Crystal & System & Method & Remark & Harmonic free energy of adsorption at 10 Pa (200 °C) [eV] & Harmonic free energy of adsorption at 10 Pa (300 °C) [eV] & Harmonic free energy of adsorption at 10 Pa (400 °C) [eV] \\
\hline
AlH2(C5H7O2) on the Al-terminated Ni2Al3(10-11) surface & acac: acetylacetonate & rev-vdW-DF2 & this method missed its lab check on binding energies; a bond is so stretched that an adsorbate may be little more than its pieces & -1.48 & -1.16 & -0.84 \\
Al(Me-amd)Cl2 adsorbed on Al/Cu-terminated η2-CuAl(001) (axes b < c < a) & Me-amd: N,N'-dimethylacetamidinate & r2SCAN+rVV10//rev-vdW-DF2 & the same calculation in rev-vdW-DF2 missed its lab check on binding energies & -0.59 & -0.27 & 0.05 \\